Simulation summary

Q: What does r2SCAN meta-GGA give for a defect pair of substitutional Be on the In site and substitutional O on the P site (Be_In–O_P) in zinc-blende InP (F-43m) (defect charge 0, point group C3v)?
A: The Be–P separation averaged over 3 neighbours of the defect's beryllium atom (64-site supercell, single-k-point sampling) is 2.166 Å, the O–In separation averaged over 3 neighbours of the defect's oxygen atom (64-site supercell, single-k-point sampling) is 2.192 Å and the total magnetic moment (spin contribution) is 0 μB.